Calculations on Mg3Sc2Os (P4/mmm) with HSE06 yield a lowest Γ-point phonon frequency excluding acoustic modes (imaginary reported as negative) of 90.40 1/cm. With r²SCAN+SOC, we obtain for Nb2Ti2CN2 (Imm2) an E_form of -1.24 eV/atom. With r2SCAN, we obtain for NiCN2 (nickel cyanamide) (R-3m) (-3% (0001) biaxial strain) a magnetic moment per atom of 0.00 μB per atom. Calculations on K4Ca2Cd2Bi3Sb (Fmm2) with LDA yield a K2CaCdSb2–K2CaCdBi2 mixing energy (P-4m2 endmembers as reference) of 0.640 meV per atom.